When NaBaAgSnTe3S (space group P1) is calculated with SCAN (remark: doubtful: it includes the strain energy of another functional's geometry), the formation energy referenced to the I-4 phases of NaBaAgSnS4 and NaBaAgSnTe4 is 12.96 meV per atom.